r2SCAN+rVV10 predicts that a vacuum-separated ZrO2 (111) slab containing 10 cation planes and constructed from the non-centrosymmetric orthorhombic structure (space group Pca2_1) (polarization along c, 1 F⁻ adsorbed on the positive surface and 1 O replaced by F on the negative surface per 46 Å² cell) (remark: the same calculation in HSE06 missed its lab check; the k-mesh can miss a band edge) has an ionization energy from the bulk VBM at the positive polar surface of 7.48 eV and an ionization energy from the bulk VBM at the negative polar surface of 7.06 eV. r2SCAN+rVV10 predicts that an isolated slab with 2 metal-atom layers built from bulk P42/nmc HfO2 in the (101) orientation (both surfaces with 4 × (2 F in place of one O) per 45 Å² cell each, indexed to a 3.6 Å × 3.6 Å × 5.2 Å cell) (remark: not checked against measurements; the film left that phase as it relaxed, and what it became depends on the search; the phase may yet survive in DFT; the k-mesh can miss a band edge) has an ionisation energy I (mean of top and bottom faces) of 10.14 eV, an electron affinity E_vac − EC (avg. of both sides) of 4.07 eV and a theoretical band gap (counting any surface states) of 6.07 eV. one-shot HSE06 on r2SCAN+rVV10 orbitals and geometries predicts that a vacuum-separated Hf0.5Zr0.5O2 (010) slab containing 8 cation planes and constructed from the non-centrosymmetric orthorhombic structure (space group Pca2_1) (polar axis: c, ordering: alternate Hf and Zr planes, adsorbate loading per face: 2 H2O per 27 Å²) (remark: not checked against measurements; sensitive to the arrangement of H; the k-mesh can miss a band edge) has an ionisation energy I (mean of top and bottom faces) of 7.78 eV, an electron affinity E_vac − EC (avg. of both sides) of 1.95 eV and a theoretical band gap (counting any surface states) of 5.83 eV. one-shot HSE06 on r2SCAN+rVV10 orbitals and geometries predicts that a free-standing (111) film of 4 cation layers cut from brookite (Pbca) TiO2 (indexed on a 9.2 × 5.4 × 5.1 Å cell, bare) (remark: not checked against measurements; the k-mesh can miss a band edge) has an ionisation energy I (mean of top and bottom faces) of 8.30 eV.